Calculated properties

aluminum oxide (Al2O3) (R-3), (11-20) surface plane, d_slab = 4.8 Å / PBE / electron affinity 3.41 eV; vs experiment: Al2O3 (phase not stated): electron affinity = 1 eV